DFT results

[PET-OMat-S (machine-learned potential)] Hf4CN3 [Pm-3m], neutral vacant C site, 32-atom cell, from the pure elements: formation energy = 1.91 eV
[GGA-PBE] Hf2ZrCN2 [P-3m1], neutral vacant C site, 24-atom cell, from the pure elements: formation energy = 1.98 eV
[PBE+D4] CuPt-ordered Ga0.5Al0.5As, neutral vacant As site (next to 3 Al and 1 Ga), 64-atom cell, from the pure elements (remark: doubtful: it includes the strain energy of another functional's geometry): formation energy = 4.06 eV
[GGA-PBEsol] ordered In0.5Ga0.5AlO3 [R3], neutral Li interstitial defect, 40-atom cell, from the pure elements: formation energy = 0.86 eV
[MACE-MPA-0 (machine-learned potential)] ordered GaP0.25As0.25Sb0.5 [P1], neutral vacant Sb site (site 2 of 2), 32-atom cell, from the pure elements: formation energy = 1.70 eV
[GGA-PBEsol] SiO2 (silicon(IV) oxide) [C2], neutral native Si interstitial, 24-atom cell, O-rich (remark: doubtful): formation energy = 11.79 eV
[PET-OMat-S+D3(BJ) (machine-learned potential)] ScInAlN3 [P3m1], neutral Al vacancy, 24-atom cell, from the pure elements: formation energy = 7.45 eV
[MACE-MPA-0 (machine-learned potential)] kotulskite (palladium monotelluride) [P6_3/mmc], neutral native Pd interstitial, 32-atom cell, Pd-rich: formation energy = 0.23 eV